Calculated properties

When a native silicon interstitial in pseudowollastonite (CaSiO3) (C2/c) is calculated with DFT-HSE06 (remark: further charges may be stable), the E(4+/2+) - E_VBM is 3.16 eV, the E_CBM - E(4+/2+) is 3.38 eV, the E(2+/0) - E_VBM is 4.71 eV and the E_CBM - E(2+/0) is 1.83 eV.
We ran r2SCAN with HSE06 band edges on N vacancy in Sr2CrN3 (P-1) (site 2i at 0.4 0.84 0.91, in the growth that favours it most) and found that its defect formation energy of the +1 charge state for EF at the valence band edge is -0.37 eV and its defect formation energy of the 0 charge state for EF at the valence band edge is 0.89 eV.
When a neutral gallium vacancy in CdGaSbS (R3m) (gallium chemical potential at its upper limit) is calculated with r2SCAN+rVV10, the E_form is 2.55 eV.
We ran DFT-r2SCAN on the (011) surface plane of CdAsP (I212121) (outermost layer half a layer of Cd, subsurface As) and found that its mean surface excess energy per unit area is 0.61 J/m^2 and its azimuthally averaged mean surface stress (tensile > 0) is -0.4 N/m.
We ran r2SCAN+rVV10 with HSE06 band edges on nitrogen replacing tellurium in ordered Cd0.5Zn0.5Te (P-4m2) (in the growth environment that most promotes this defect) and found that its formation energy ΔEf with the Fermi level at the center of the bandgap is 2.20 eV.
When the (100) surface plane of TmCr4Al8 (I4/mmm) (outermost layer Al, subsurface Al and 4 Cr and, on the other side, outermost layer TmAl4, subsurface Al) is calculated with DFT-r2SCAN, the mean surface excess energy per unit area is 1.51 J/m^2 and the azimuthally averaged mean surface stress (tensile > 0) is 0.9 N/m.
When the (0001) surface of YMn6Ge6 (P6/mmm) (ending in 2 Ge over Ge) is calculated with DFT-r2SCAN, the E_vac − EF is 5.07 eV.
When chlorine replacing oxygen next to silicon replacing zinc in ZnO is calculated with DFT-HSE06, the complex binding energy for Fermi energy at the valence band edge (energy released on pairing) is -1.40 eV, the complex binding energy for Fermi energy at mid-gap (energy released on pairing) is -1.40 eV, the complex binding energy for Fermi energy at the conduction band edge (energy released on pairing) is -1.40 eV and the complex binding energy for neutral pair from neutral constituents (energy released on pairing) is -1.40 eV.
When fluorine replacing selenium in BiCuOSe (P4/nmm) is calculated with DFT-HSE06, the E(1+/0) - E_VBM is 1.13 eV and the E_CBM - E(1+/0) is 0.00 eV.
When the dilute limit of In doping in Mo2C (Pbcn) is calculated with DFT-r2SCAN (remark: it replaces Mo), the dissolution enthalpy under solute-saturated conditions is 2.56 eV and the volume change is 4.7 Å³ per solute atom.
We ran DFT-r2SCAN on the (112) surface plane of La2Pt4CuSi3 (P-4m2) (outermost layer PtSi, subsurface La2Pt2CuSi) and found that its half the trace of the surface stress tensor (tensile positive) is 1.5 N/m.
We ran r2SCAN+rVV10 on the (102) surface of Mg2CdZnSe4 (I-42m) (ending in Mg2CdZnSe4 over Mg2CdZnSe4) and found that its E_surf is 0.57 J/m^2.
We ran r2SCAN with HSE06 band edges on neodymium replacing calcium in CaV2O6 (C2/m) (remark: 4f levels left out) and found that its E(1+/0) - E_VBM is 3.44 eV and its E_CBM - E(1+/0) is 1.07 eV.
We ran DFT-HSE06 on germanium on a lattice site next to tin on a lattice site in diamond (C) (remark: Ge_C–Sn_C(+2) may not be converged) and found that its M_tot (q = +2) is 0 μB.
When beryllium replacing gallium next to carbon replacing oxygen in beta-Ga2O3 is calculated with DFT-HSE06 (remark: Be_Ga–C_O(+5) has rearranged away from the named sites; Be_Ga–C_O(+5) may not be converged; shallow levels aren't counted), the max. stable charge state is 5 e.
When carbon replacing arsenic in MgBeSn2As4 (I-4) is calculated with DFT-HSE06, the E(0/1-) - E_VBM is 0.04 eV and the E_CBM - E(0/1-) is 1.23 eV.
We ran r2SCAN+rVV10 on the (201) surface plane of SrSn3Se4 (Cmmm) (outermost layer SrSn3Se4, subsurface SrSn3Se4) and found that its vertical relaxation of surface strontium (negative towards the centre of the slab) is -0.05 Å.
When Ti migration by the interstitial mechanism in MoS2 (bulk 2H, charge +2, unpaired electrons: 2) is calculated with RPA+ on HSE06's orbitals (remark: r2SCAN's barrier changed by -0.16 eV from the smaller supercell to the larger, so it may not be converged in the cell's size; The program warned of gap_may_close; this method missed its lab check), the activation energy for migration in the (0 0 1) plane is 1.17 eV.
When an arsenic-on-aluminum antisite defect in ordered AlSb0.25As0.75 (P-43m) is calculated with r2SCAN+rVV10 with HSE06 band edges, the emission linewidth at 300 K for hole capture by the 0 charge state is 0.21 eV.
We ran DFT-HSE06 on Ge on Zn's site in Ba2ZnGe2O7 (P-421m) (remark: further charges may be stable) and found that its E(2+/0) - E_VBM is 3.55 eV and its E_CBM - E(2+/0) is 1.49 eV.
When magnesium replacing lanthanum in KNaLaNbO5 (P4/nmm) (in the growth environment that most promotes this defect) is calculated with r2SCAN with HSE06 band edges (remark: further charges may be stable), the defect formation energy of the +1 charge state for EF at the valence band edge is 1.62 eV, the defect formation energy of the 0 charge state for EF at the valence band edge is 2.56 eV and the defect formation energy of the -1 charge state for EF at the valence band edge is 4.17 eV.
We ran DFT-HSE06 on sulfur replacing phosphorus next to sulfur replacing phosphorus in GaP (remark: the host may rearrange around S_P–S_P(0)) and found that its M_tot (q = 0) is 0 μB.
When phosphorus replacing silicon in benitoite-type BaSi4O9 (Wyck. 6k, x/a = 0.45, y/b = 0.03, z/c = 0.25) is calculated with r2SCAN with HSE06 band edges, the E(1+/1-) - E_VBM is 4.82 eV and the E_CBM - E(1+/1-) is 1.36 eV.
We ran DFT-HSE06 on the (111) surface plane of CsCdAuS2 (Cmme) (outermost layer half a layer of Au, subsurface Cs, from the bulk band edges) and found that its EA is 1.58 eV.
When Ta on Zr's site in ZrP2O7 (Pnnm) is calculated with DFT-HSE06 (remark: further charges may be stable; The perfect crystal gains by a distortion that a defect or a carrier set off in another calculation, so it is probably unstable at 0 K, and these numbers are for the undistorted form), the E(1+/0) - E_VBM is 4.55 eV and the E_CBM - E(1+/0) is 1.52 eV.
When a random mixed crystal of Ti2InN0.5C0.5 (P63/mmc) is calculated with DFT-r2SCAN, the average Ti–N nearest-neighbor distance is 2.10 Å and the average Ti–C nearest-neighbor distance is 2.11 Å.
We ran r2SCAN+rVV10 on the (20-1) surface plane of Sn3Se4 (C2/m) (outermost layer Se, subsurface Sn) and found that its vertical relaxation of surface selenium (negative towards the centre of the slab) is -0.05 Å.
When a dilute Si solute in ZrCoGa (P-62m) is calculated with DFT-r2SCAN (remark: it replaces Ga), the dissolution enthalpy under solute-saturated conditions is 0.30 eV and the volume change is -2.5 Å³ per solute atom.
We ran DFT-r2SCAN on the (01-12) surface of Sc4PtAg2In (R-3m) (ending in Ag over Sc) and found that its half the trace of the surface stress tensor (tensile positive) is 2.0 N/m.
When tin replacing bismuth in Rb3Ac2BiS6 (C2/m) is calculated with DD-RSH-CAM, the E(1+/1-) - E_VBM is 1.99 eV and the E_CBM - E(1+/1-) is 2.35 eV.
When the (001) surface plane of Pb2NbO2(SeO3)2Cl (P21) (outermost layer Cl, subsurface Pb and O, from the bulk band edges) is calculated with DFT-r2SCAN, the E_vac − E_VBM is 7.14 eV.
When the (110) surface plane of stannite CuZn2InS4 (I-42m) (outermost layer CuInS2, subsurface S, from the bulk band edges) is calculated with DFT-HSE06, the E_vac − E_VBM is 5.97 eV.